Simulation summary

Compound	Space group	Method	Average Bader charge of Hf [e]	Average Bader charge of Zr [e]	Average Bader charge of O [e]
ordered Hf0.5Zr0.5O2	P-1, no. 2	r²SCAN	2.73	2.69	-1.35